First-principles data

## Li8N6O20 (C2/c)
r²SCAN+rVV10 results
formation energy: -1.13 eV per atom

## CaTiPd2Bi2 (I-42d)
r2SCAN results
formation energy: -0.65 eV per atom